DFT results

crystal & symmetry & system & theory & result \\
\hline
SiTe2 & Fdd2 & (110) surface & r2SCAN+rVV10 & semilocal electron affinity 4.05 eV; semilocal ionisation energy 5.37 eV \\
titanium aluminum nitride (Ti$_3$AlN) & Cmcm, #63 & (011) face & LDA & work function 4.06 eV \\